First-principles data

MACE-MPA-0 (machine-learned potential) predicts that BaCuIn5 (space group No. 123) has an enthalpy of formation of -0.16 eV atom⁻¹.

r2SCAN+D3(BJ)+SOC gives Cd2HgMgTe4 (space group No. 25) an enthalpy of formation of -0.56 eV atom⁻¹.

HSE06 predicts that CoZn3Te4 (space group No. 111) has an enthalpy of formation of -0.58 eV atom⁻¹.

r2SCAN+rVV10 predicts that Pb2SnCl6 (space group No. 166) has an enthalpy of formation of -1.29 eV atom⁻¹.

HSE06 gives CaNiGeH (space group No. 129) (remark: doubtful: it includes the strain energy of another functional's geometry) an enthalpy of formation of -0.51 eV atom⁻¹.

PET-MAD-S 1.6 (machine-learned potential) gives ordered Ta0.5Nb2.5Si (space group No. 115) an enthalpy of formation of -0.39 eV atom⁻¹.

optB86b-vdW gives SrSnAs (space group No. 63) (remark: doubtful: it includes the strain energy of another functional's geometry) an enthalpy of formation of -0.66 eV atom⁻¹.

LDA predicts that Cu2SiCl6 (space group No. 146) (remark: doubtful: it includes the strain energy of another functional's geometry) has an enthalpy of formation of -0.93 eV atom⁻¹.

MACE-MPA-0 (machine-learned potential) predicts that Sr5Ga (space group No. 123) has an enthalpy of formation of -0.12 eV atom⁻¹.

PET-OMat-S (machine-learned potential) predicts that ReFePt (space group No. 156) (remark: not the ground state) has an enthalpy of formation of 0.04 eV atom⁻¹.

r²SCAN gives Nb2AlC (space group No. 160) an enthalpy of formation of -0.62 eV atom⁻¹.

N12 gives ordered BaGe1.5Sn0.5 (space group No. 25) an enthalpy of formation of -0.42 eV atom⁻¹.

r²SCAN gives TlGa3Te4S4 (space group P1) an enthalpy of formation of -0.10 eV atom⁻¹.

PET-OMat-S (machine-learned potential) gives ZnCd4SeTe4 (space group Imm2) an enthalpy of formation of -0.48 eV atom⁻¹.

LDA predicts that ordered Hg0.2Zn0.8S (space group No. 82) (remark: doubtful: it includes the strain energy of another functional's geometry) has an enthalpy of formation of -0.76 eV atom⁻¹.

HSE06 gives MgCu2Se2 (space group No. 166) an enthalpy of formation of -0.70 eV atom⁻¹.

PBEsol gives Cs2NaIrCl6 (space group No. 164) an enthalpy of formation of -1.48 eV atom⁻¹.

LDA gives IrCuAl2 (space group No. 123) an enthalpy of formation of -0.58 eV atom⁻¹.

HSE06 gives Mg3ZrAg4 (space group No. 123) an enthalpy of formation of -0.13 eV atom⁻¹.

RPA@r2SCAN predicts that Hf3S3Se2Te (space group No. 156) (remark: doubtful: it includes the strain energy of another functional's geometry) has an enthalpy of formation of -1.54 eV atom⁻¹.

PBEsol gives KCsLi2S2 (space group No. 99) an enthalpy of formation of -1.24 eV atom⁻¹.

PBEsol gives BeAg2SnTeSe3 (space group P1) an enthalpy of formation of -0.29 eV atom⁻¹.

PBEsol gives BaCa2Pb3S6 (space group No. 12) an enthalpy of formation of -1.35 eV atom⁻¹.

r²SCAN predicts that BiInS3 (space group No. 11) has an enthalpy of formation of -0.60 eV atom⁻¹.